Calculated properties

Compound  Case  Functional  Remark  Impurity segregation energy from the most stable site in the copper bulk (negative if the impurity is bound) [eV]
F interstitial at the asymmetric Σ75 (3 -4 0)/(2 -11 10) grain boundary in fcc Cu (misorientation 52.2°)  site 9 of 62, sorted from most to least stable with an ML potential, 1.04 solute atoms nm⁻²  DFT (PBEsol)  not checked against measurements  -0.96